Computed values

r2SCAN with HSE06 band edges gives a Rh/a-ZrO2 stack (remark: a learned potential made the glass; doubtful) a hole barrier of 3.15 eV.
r2SCAN with hybrid band edges gives a-Nb0.5Si0.5O1.37N0.59 deposited on GaN (remark: a learned potential made the glass) a hole barrier of 0.346 eV.
r2SCAN with HSE06 band edges predicts that an Au3Ir/a-Al2O3 stack (remark: a learned potential made the glass; doubtful) has a hole barrier of 3.29 eV.
r2SCAN with HSE06 band edges predicts that an In3Ti/a-Al2O3 stack (remark: a learned potential made the glass; doubtful) has a hole barrier of 4.29 eV.
r2SCAN with hybrid band edges gives a-Be0.7Si0.3O1.3 deposited on 4H-SiC (remark: a learned potential made the glass) a hole barrier of 3.11 eV.
r2SCAN+rVV10 with HSE06 band edges gives the PdTe2–monolayer Bi2Se3 interface (remark: this method failed a lab check: a barrier's change between two contacts, against spectra) a hole barrier of 1.49 eV.
r2SCAN with HSE06 band edges predicts that a Bi/a-Al2O3 stack (remark: a learned potential made the glass; doubtful) has a hole barrier of 4.05 eV.
r2SCAN with HSE06 band edges gives a Mn3Ti/a-ZrO2 stack (remark: a learned potential made the glass; doubtful) a hole barrier of 3.94 eV.
r2SCAN with HSE06 band edges predicts that a PtRe/a-HfSiO4 stack (remark: a learned potential made the glass; doubtful) has a hole barrier of 3.90 eV.
r2SCAN with HSE06 band edges gives a Ta3Si/a-ZrO2 stack (remark: a learned potential made the glass; doubtful) a hole barrier of 3.87 eV.
r2SCAN with HSE06 band edges gives a Ti3Be/a-Al2O3 stack (remark: a learned potential made the glass; doubtful) a hole barrier of 4.51 eV.
r2SCAN with HSE06 band edges predicts that a Zr3W/a-HfO2 stack (remark: a learned potential made the glass; doubtful) has a hole barrier of 4.27 eV.
r2SCAN with HSE06 band edges gives an AlSn/a-Al2O3 stack (remark: a learned potential made the glass; doubtful) a hole barrier of 4.43 eV.
r2SCAN+rVV10 with HSE06 band edges predicts that cubic TiN (100)/rhombohedral Bi2Se3 (0001) (remark: this method failed a lab check: a barrier's change between two metals on one substrate) has a hole barrier of 1.39 eV.
r2SCAN with hybrid band edges predicts that a-P0.5Y0.5O1.45N0.36 deposited on 4H-SiC (remark: a learned potential made the glass) has a hole barrier of 1.06 eV.
r2SCAN with HSE06 band edges gives a Sb3Ta/a-ZrO2 stack (remark: a learned potential made the glass; doubtful) a hole barrier of 3.37 eV.
r2SCAN with HSE06 band edges predicts that an Al3Be/a-HfO2 stack (remark: a learned potential made the glass; doubtful) has a hole barrier of 4.48 eV.
r2SCAN with HSE06 band edges predicts that a BaLa/a-Al2O3 stack (remark: a learned potential made the glass; doubtful) has a hole barrier of 5.14 eV.
r2SCAN with HSE06 band edges predicts that MgSi on amorphous Al2O3 (remark: a learned potential made the glass; doubtful) has a hole barrier of 5.00 eV.
r2SCAN with HSE06 band edges gives a Nb/a-Al2O3 stack (remark: a learned potential made the glass; doubtful) a hole barrier of 4.45 eV.
r2SCAN with hybrid band edges gives a-Sc0.9Sr0.1O1.45 deposited on 4H-SiC (remark: a learned potential made the glass) a hole barrier of 2.19 eV.
r2SCAN with hybrid band edges predicts that a-Y0.6Al0.4O1.29N0.14 deposited on GaN (remark: a learned potential made the glass) has a hole barrier of 0.212 eV.
r2SCAN with HSE06 band edges gives Al3Ru on amorphous SiO2 (remark: a learned potential made the glass; doubtful) a hole barrier of 5.35 eV.
r2SCAN with HSE06 band edges gives an Al3Nb/a-Al2O3 stack (remark: a learned potential made the glass; doubtful) a hole barrier of 4.56 eV.
r2SCAN with HSE06 band edges gives a PtTl/a-Al2O3 stack (remark: a learned potential made the glass; doubtful) a hole barrier of 4.14 eV.
r2SCAN with HSE06 band edges gives an AlAu/a-Al2O3 stack (remark: a learned potential made the glass; doubtful) a hole barrier of 4.32 eV.
r2SCAN with hybrid band edges gives a-La0.8Zr0.2O1.6 deposited on GaN (remark: a learned potential made the glass) a hole barrier of 0.437 eV.
r2SCAN with HSE06 band edges gives an Ir3Lu/a-Al2O3 stack (remark: a learned potential made the glass; doubtful) a hole barrier of 4.38 eV.
r2SCAN with HSE06 band edges predicts that a Nb3Mn/a-Al2O3 stack (remark: a learned potential made the glass; doubtful) has a hole barrier of 4.71 eV.
r2SCAN with HSE06 band edges gives Pt3Rh on amorphous SiO2 (remark: a learned potential made the glass; doubtful) a hole barrier of 4.07 eV.
r2SCAN with HSE06 band edges predicts that an AlZr/a-HfO2 stack (remark: a learned potential made the glass; doubtful) has a hole barrier of 4.41 eV.
r2SCAN with hybrid band edges gives amorphous Zr0.9Ba0.1O1.9 on GaN (remark: a learned potential made the glass) a hole barrier of 0.959 eV.